Computed values

Task: estimate the LAK result for O-vacancy defect in a sandwich of Mo(110), amorphous Al$_2$O$_3$ and Mo(110) (5.7 Å from the electrode's outer plane at interface 2, in the amorphous Al2O3, at a site bonded to 2 Al, 8.9×10¹³ per cm²) (remark: one site in one model; includes a wider rearrangement of the stack; not checked against measurements).
Answer: formation energy at the electrode's Fermi level (against O2 molecules) 5.82 eV, scavenging energy to move this site's O into the electrode (negative if favourable) (between the electrode's inner atoms) 5.14 eV and energy to move this site's O to the nearer interface (negative if favourable) 1.99 eV

Q: What does LAK give for interstitial H in a stack of amorphous HfO2 and amorphous SiO2 between TiN(001) electrodes with 1.7 more O per nm² (3.2 Å inside the electrode from interface 1 (with the amorphous HfO2), 8.6×10¹³ per cm²) (remark: one site in one model; not checked against measurements)?
A: The formation energy at the electrode's Fermi level (against H2 molecules) is 2.40 eV.

Q: What does LAK give for interstitial O in a stack of monoclinic HfO$_2$(010) sandwiched between TiN(001) electrodes (6.4 Å from the electrode's outer plane at interface 1, in the monoclinic HfO2, 9.4×10¹³ per cm²) (remark: one site in one model; the defect moves or rebonds away from this site; includes another atom's leaving its site; includes a wider rearrangement of the stack; a lone defect's would differ; only one void was searched; not checked against measurements)?
A: The formation energy at the electrode's Fermi level (against O2 molecules) is -5.95 eV.

Q: What does HSE06 give for interstitial O in a stack of monoclinic HfO2(010) between Mo(110) electrodes with 5.6 more O per nm² (6.4 Å from the electrode's outer plane at interface 1, in the monoclinic HfO2, 9.4×10¹³ per cm²) (remark: one site in one model; the defect moves or rebonds away from this site; includes a wider rearrangement of the stack; a lone defect's would differ; only one void was searched; not checked against measurements)?
A: The formation energy at the electrode's Fermi level (against O2 molecules) is -1.78 eV.

Q: What does LAK give for interstitial O in a stack with an a-HfO$_2$ dielectric, TaN(001) top and bottom electrodes and 4.8 extra O per nm² (3.2 Å inside the electrode from interface 1, 8.0×10¹³ per cm²) (remark: one site in one model; includes a wider rearrangement of the stack; not checked against measurements)?
A: The formation energy at the electrode's Fermi level (against O2 molecules) is -2.49 eV.

Task: estimate the HSE06 result for H_i in an Pt(111)/a-HfO$_2$/Pt(111) stack (1.9 Å from the electrode's outer plane at interface 1, 9.9×10¹³ per cm²) (remark: one site in one model; run without spin; not checked against measurements).
Answer: formation energy at the electrode's Fermi level (against H2 molecules) -1.00 eV

Task: estimate the PBEsol result for the C_O substitutional defect in an Ru(0001)/amorphous HfO$_2$/Ru(0001) metal-insulator-metal stack (1.3 Å from the electrode's outer plane at interface 1, at a site bonded to 3 Hf + 1 Ru, 10.5×10¹³ per cm²) (remark: one site in one model; the defect moves or rebonds away from this site; includes another atom's leaving its site; includes a wider rearrangement of the stack; not checked against measurements).
Answer: formation energy at the electrode's Fermi level (against graphite and O2 molecules) 3.54 eV

Task: estimate the HSE06 result for a vacancy on an N site in a stack of amorphous ZrO$_2$ with TiN(001) electrodes on both sides (4.2 Å inside the electrode from interface 1, at a site bonded to 6 Ti, 8.6×10¹³ per cm²) (remark: one site in one model; far spins add noise; not checked against measurements).
Answer: formation energy at the electrode's Fermi level (against N2 molecules) 2.36 eV

Q: What does PBEsol give for C-substituted O site in an a-HfO$_2$ layer stack contacted by Ti$_3$AlC(001) electrodes (in the electrode's outer plane at interface 1, at a site bonded to 1 Al + 2 Hf, 7.2×10¹³ per cm²) (remark: one site in one model; the defect moves or rebonds away from this site; includes a wider rearrangement of the stack; not checked against measurements)?
A: The formation energy at the electrode's Fermi level (against graphite and O2 molecules) is 4.36 eV.

Q: What does r2SCAN give for N-substituted O site in an a-Al$_2$O$_3$ layer stack contacted by TaN(001) electrodes (2.1 Å from the electrode's outer plane at interface 1, at a site bonded to 2 Al + 1 Ta, 8.0×10¹³ per cm²) (remark: one site in one model; not checked against measurements)?
A: The formation energy at the electrode's Fermi level (against N2 molecules and O2 molecules) is 2.69 eV.

Task: estimate the r2SCAN result for an O vacancy in a stack of orthorhombic Hf0.5Zr0.5O2 between W(001) electrodes with 6.0 more O per nm² (4.6 Å from the electrode's outer plane at interface 1, in the orthorhombic Hf0.5Zr0.5O2, at a site bonded to 2 Hf + 1 Zr, 7.5×10¹³ per cm²) (remark: one site in one model; not checked against measurements).
Answer: formation energy at the electrode's Fermi level (against O2 molecules) 5.81 eV, scavenging energy to move this site's O into the electrode (negative if favourable) (between the electrode's inner atoms) 5.70 eV and energy to move this site's O to the nearer interface (negative if favourable) 1.63 eV

Q: What does LAK give for O-vacancy defect in a sandwich of Pt(111), amorphous Al$_2$O$_3$ and Pt(111) (9.0 Å from the electrode's outer plane at interface 2, in the amorphous Al2O3, at a site bonded to 3 Al, 9.9×10¹³ per cm²) (remark: one site in one model; includes a wider rearrangement of the stack; run without spin; not checked against measurements)?
A: The formation energy at the electrode's Fermi level (against O2 molecules) is 2.72 eV, the scavenging energy to move this site's O into the electrode (negative if favourable) (between the electrode's inner atoms) is 3.61 eV and the energy to move this site's O to the nearer interface (negative if favourable) is 1.52 eV.

Task: estimate the r2SCAN result for H on O's site in a stack of amorphous HfO$_2$ between W(110) electrodes with 6.2 more O per nm² (1.3 Å from the electrode's outer plane at interface 1, at a site bonded to 1 Hf + 2 W, 8.8×10¹³ per cm²) (remark: one site in one model; not checked against measurements).
Answer: formation energy at the electrode's Fermi level (against H2 molecules and O2 molecules) 3.82 eV

Task: estimate the PBEsol result for substitutional nitrogen on the oxygen site in an orthorhombic Hf$_{0.5}$Zr$_{0.5}$O$_2$ capacitor with TiN(111) top and bottom electrodes (1.4 Å from the electrode's outer plane at interface 2, at a site bonded to 2 Hf + 3 Ti, 6.3×10¹³ per cm²) (remark: one site in one model; not checked against measurements).
Answer: formation energy at the electrode's Fermi level (against N2 molecules and O2 molecules) 1.86 eV

Q: What does HSE06 give for O_C in a stack of (001)-oriented m-HfO$_2$ between (001)-oriented TaC electrodes (4.4 Å inside the electrode from interface 1, at a site bonded to 6 Ta, 7.5×10¹³ per cm²) (remark: one site in one model; not checked against measurements)?
A: The formation energy at the electrode's Fermi level (against O2 molecules and graphite) is -2.33 eV.

Q: What does LAK give for O-vacancy defect in a sandwich of Pt(111), amorphous SiO$_2$ and Pt(111) (10.5 Å from the electrode's outer plane at interface 2, in the amorphous SiO2, at a site bonded to 2 Si, 9.9×10¹³ per cm²) (remark: one site in one model; run without spin; not checked against measurements)?
A: The formation energy at the electrode's Fermi level (against O2 molecules) is 5.69 eV, the scavenging energy to move this site's O into the electrode (negative if favourable) (between the electrode's inner atoms) is 6.24 eV and the energy to move this site's O to the nearer interface (negative if favourable) is 4.55 eV.